First-principles data

| crystal | symmetry | system | functional | calculated bandgap energy [eV] |
|---|---|---|---|---|
| Ca6ZnGa | I4/mmm | (1 0 0) slab, 7.8 Å thin film | r2SCAN | 0.00 |
| Ta2CrFe3 | R-3m | - | LDA | 0.00 |
| BaSr2In3 | P4/mmm | (1 0 1) slab, 7.7 Å thin film | HSE06 | 0.00 |
| Hf6C3O2 | C2/m | - | HSE12s | 0.00 |
| V2Ru3Ge2 | R3m | (11-20) surface, 6.2 Å film | r2SCAN | 0.00 |
| AgAl5 | P-3m1 | - | r2SCAN+SOC | 0.00 |
| Ga2AlInTeSeS2 | Cm | - | GW (G0W0 from PBEsol) | 1.52 |
| BaPdAs | - | (11-20) film, t ≈ 9 Å, outermost Pd atoms replaced with Ni | r2SCAN | 0.00 |
| Sr2Ag | I4/mcm | - | LDA | 0.00 |
| ordered In0.5Al0.5Se | R3m | (11-20) slab, 9.3 Å thin film | HSE06 | 1.16 |
| Lu2SnCl2 | P-3m1 | - | HSE06+D3(BJ) | 0.00 |
| CoNi2Cu | I4/mmm | (1 0 0) slab, 3.5 Å thin film | mTASK | 0.00 |
| RbAg3Se2 | P-3m1 | - | DD-RSH-CAM | 3.50 |
| ZrTiCoPd | P4mm | (1 1 0) slab, 6.3 Å thin film | HSE06 | 0.00 |
| BaAg2BSe4 | I-42m | - | r2SCAN+D3(BJ)+SOC | 0.00 |
| MgPd2Al2 | P-1 | - | r2SCAN | 0.00 |
| Rb2NaZrOF5 | I4mm | (1 0 0) slab, 12.3 Å thin film | r2SCAN | 5.17 |
| In3Au2Sb3P2 | C2/m | - | TM | 0.00 |
| Au7Zn2Ga2 | Imm2 | (010) surface, 18.5 Å film | HISS | 0.00 |
| TiV5 | C2/m | - | PBEsol | 0.00 |
| KCN | Cc | (010) surface, 6.5 Å film | PBEsol | 4.95 |
| MoSn5 | I4/mcm | (1 0 0) slab, 10.7 Å thin film | HSE06 | 0.00 |
| HfCo2Al5 | I4/mmm | (100) surface, 7.9 Å film | HSE06 | 0.00 |
| Mg2Sc2Zr | I4/mmm | (101) surface, 9.5 Å film | HSE06 | 0.00 |